Computed values

r2SCAN+D4 gives LiC$_{32}$O$_{4}$N$_{2}$H$_{33}$ [P1] a bulk modulus B$_{0}$ of 13 GPa.

r2SCAN+rVV10 predicts that NaSr$_{5}$Ni$_{8}$Zn$_{2}$Si$_{2}$ [P$\bar{3}$m1] has an enthalpy of formation of -0.27 eV per atom.

r2SCAN meta-GGA predicts that Y$_{2}$HfN$_{2}$ [P6$_{3}$/mmc] has a magnetic moment per atom of 0.00 μB/atom.

r2SCAN+rVV10 gives NaAgAl$_{2}$O$_{4}$ [P$\bar{3}$m1] a shear modulus G of 70 GPa and an elastic modulus of 184 GPa.

r2SCAN meta-GGA gives CsThIr$_{4}$Ge$_{4}$ [P4/mmm] a volume per atom of 21.7 Å³/atom.

HSE06+MBD-FI (on r2SCAN+D4's structures) predicts that V2W3O14 [P1] (scheme: MBD-FI, parts: layers) has a HSE06+MBD-FI exfoliation energy of 27.5 meV/Å².

r2SCAN meta-GGA gives Ho6ScSe8 [Fm-3m] an enthalpy of formation of -2.07 eV per atom.

r2SCAN meta-GGA gives Ni$_{2}$PdGe$_{2}$ [I4/mmm] a magnetic moment per atom of 0.00 μB/atom.

r2SCAN meta-GGA predicts that Ta2FeAl3 [R-3m] has a volumetric mass density of 9.28 g/cm³, a decomposition energy (negative if stable) of -42 meV/atom, an energy of cohesion of 5.58 eV per atom and an electronic DOS g(E$_{F}$) of 0.45 per eV per atom.

r2SCAN+rVV10 predicts that MgIn2Sb2Te [Cmc21] has a volume per atom of 34.5 Å³/atom.

r2SCAN+rVV10 gives LaTh$_{2}$ON$_{3}$ [R$\bar{3}$m] a calculated band gap of 1.63 eV.

r2SCAN+U predicts that Mg$_{6}$MnVO$_{8}$ [Fm$\bar{3}$m] has a magnetic moment per atom of 0.12 μB/atom.

r2SCAN meta-GGA gives the (101) surface of Zr3Pt2CuIn2Sb [I-4m2] (remark: may be polar) a surface formation energy of 1.76 J m⁻².

r2SCAN meta-GGA predicts that LuY$_{3}$Ti$_{4}$O$_{14}$ [R$\bar{3}$m] has a magnetic moment per atom of 0.00 μB/atom.

r2SCAN+rVV10 predicts that B$_{2}$TeF$_{6}$ [C2] has a decomposition energy (negative if stable) of 14 meV/atom.

DD-r2SCANH with spin-orbit coupling gives Y$_{2}$ZnF$_{8}$ [I$\bar{4}$] a calculated band gap of 11.92 eV.